DFT (LDA) predicts that tetragonal (P42/nmc) Hf0.5Zr0.5O2 with La on 6.25% of the cation sites and P on 6.25% of the cation sites (stress-free, one quasi-random Hf14Zr14La2P2O64 cell) (remark: the same calculation in r2SCAN+rVV10 missed its lab check; the polar phase is strongly distorted; a more distorted form of the stress-free polar phase is lower; the tetragonal cell is distorted, and is tetragonal only on average) has an energy above the polar orthorhombic phase (Pca2_1) of -122.9 meV per formula unit.

DFT-HSE06 predicts that the N_{O}-Al_{Hf} associate in ordered Hf0.5Zr0.5O2 (Pc) (polar orthorhombic phase, Hf and Zr in alternate (001) planes, charge -1, spin 1/2, on the O site with 2 Hf and 1 Zr at a mean 2.11 Å, about C1 symmetry, nucleus: O with 1 Al at 1.99 Å, 1 Hf at 2.01 Å and 1 Zr at 2.14 Å, 2.64 Å from the atom with the most spin) (remark: this charge is never the stable one; the sign means little, as η is near 1) has a ¹⁷O quadrupolar coupling constant C_Q of -1.59 MHz and an electric field gradient asymmetry parameter of 0.98.

DFT-HSE06 predicts that the point defect Ir_{Ti} in rutile (TiO2) (charge +2, spin 3/2, about D2h symmetry, nucleus: O with 3 Ti at 1.93 to 2.00 Å, 4.56 Å from the atom with the most spin, mean of 8 alike) has an isotropic hyperfine interaction with the oxygen-17 nucleus of -0.18 MHz, an A_dip(¹⁷O) (A∥ = A_iso + 2A_dip) of -0.36 MHz, a spin density integrated over the atom's Voronoi cell of 0.005 electrons and a N_p↑ − N_p↓ in the atom's PAW sphere of 0.004 electrons.

DFT (LDA) predicts that cubic zinc-blende ZnO with 25% of the cations substituted by Li and 25% by In (fully relaxed, single Zn24Li12In12O48 SQS) (remark: not checked against measurements) has an energy referenced to the wurtzite polymorph of 35.9 meV per formula unit.

DFT-PBEsol gives SnS-structured monolayer SiGeSeTe with Si and Te uppermost and Ge and Se lowermost (with no polar displacement, on its own relaxed lattice) (remark: not checked against measurements; the gap closes, so it's sensitive to the k-mesh) a relative energy E_rel with the polar configuration as reference of 21.47 meV per 4-atom cell.

B2GP-PLYP-D3(BJ)//ωB97X-D3(BJ) predicts that the gas-phase dissociative electron attachment e⁻ + Cr(CO)4(NH3) → Cr(CO)4⁻ + NH3 (remark: not checked against measurements; spin-contaminated) has a 0 K thermochemical threshold energy of -0.15 eV.

DFT-PBEsol predicts that a lone Pd adatom at a B-type step edge on the Pd(111) surface (remark: the same calculation in r2SCAN+rVV10 missed its lab check on metal adatoms; the program warned about an electronic state) has a ΔE_ads at the bottom of the step, from the free atom (negative for exothermic adsorption) of -4.036 eV.

ωB97X-D3(BJ) predicts that the gas-phase protolysis Ir(acac)3 + CH3OH → Ir(CH3O)(acac)2 + Hacac (Hacac: acetylacetone (enol), acac: acetylacetonate) has a first reactant's reacting Ir–O bond length of 2.01 Å, a Mayer bond order of the reacting Ir-O bond in the first reactant of 1.12, a Hirshfeld atomic charge on iridium in reactant 1 of 0.36 e, a reacting H-O bond distance in reactant 2 of 0.96 Å and a H–O Mayer bond order in the second reactant (reacting bond) of 0.98.

r2SCAN+rVV10 gives the reaction Si-H* + FeCp2 → Si-Fe(C5H5)* + CpH (ligand exchange on a hydrogen-ended surface) on Si(100)-(2×1):H, one H per surface dimer atom (1.18 nm² simulation cell) (remark: its electronic state is in doubt) a Fe-Si bond length of the newly formed bond in the product of 2.31 Å.

r2SCAN+rVV10 gives the band of the umbrella of CH3 bonded to Al and Hf (one mode per cell) at the reacting site after the step O-H* + AlMe3 → O-AlMe2* + CH4 on hydroxylated monoclinic HfO2(-111) slab carrying 2.3 bridging and 2.3 terminal OH groups per square nanometer (slab model with a cell area of 1.3 nm²) (remark: such values missed their lab check in r2SCAN+rVV10; the product may have lower forms) a harmonic normal-mode frequency of 1260 1/cm and a harmonic frequency with H replaced by D of 965 1/cm.

DD-PBE0 predicts that one F atom replacing one O atom in amorphous In-Ga-Zn oxide (In:Ga:Zn atomic ratio 2:3:1) (O site with bonds of 1.91 Å to Ga, 1.95 and 1.98 Å to Zn and 2.20 Å to In before substitution) (remark: a learned potential made the glass; not checked against measurements; one site in one model; a lower form of another sort isn't counted) has a Fermi level, counted upwards from the conduction band minimum, at which the ion takes two electrons and parts into a neutral O vacancy and a distant ion (charge +1) of -0.21 eV.

optB88-vdW//rev-vdW-DF2 predicts that the elementary step HCHO* → CH2* + O* on CH2CHCH2-covered Ir(111) with 2.9 preadsorbed CH2CHCH2 per nm² (periodic surface cell of 1.03 square nanometres) (remark: not checked against measurements) has a reaction energy at infinite separation of the adsorbed species of -0.26 eV.

B2GP-PLYP-D3(BJ)//ωB97X-D3(BJ) gives the gas-phase dissociative ionization e⁻ + LaCp2(SH) → LaCp(SH)⁺ + Cp + 2 e⁻ (remark: not checked against measurements) a 0 K thermochemical threshold energy of 9.65 eV.

HSE06 on r2SCAN geometries gives an In atom (bonded to 6 O; 2.83 Å from the defect) at interstitial H (charge -1; as H on metal; nearest metals Zn at 1.7 Å, In at 1.8 Å, In at 2.8 Å, In at 2.8 Å and Ga at 3.4 Å) in amorphous In-Ga-Zn oxide (In:Ga:Zn = 3:1:2) (remark: such values missed their lab check, which had only other elements; a learned potential made the glass; usually not the lowest form at this charge) a ¹¹⁵In quadrupolar coupling constant C_Q of -221 MHz.

CCSD(T) with measured sublimation enthalpies predicts that the reaction Ru(acac)2(CO)2(g) + 2 Al(CH3)3(g) → Ru(s) + 2 Al(acac)(CH3)2(g) + CH3CCH(g) + HCHO(g) + 1/2 O2(g) (acac: acetylacetonate) has a heat of reaction at 298 K (ΔH) of 0.28 eV.

DFT (LDA) predicts that monoclinic Hf0.5Zr0.5O2, space group P21/c, with La on 12.5% and W on 6.25% of cation sites (fully relaxed, single Hf13Zr13La4W2O64 SQS) (remark: not checked against measurements; the monoclinic phase is strongly distorted) has an energy above the polar orthorhombic phase (Pca2_1) of -17.1 meV per formula unit.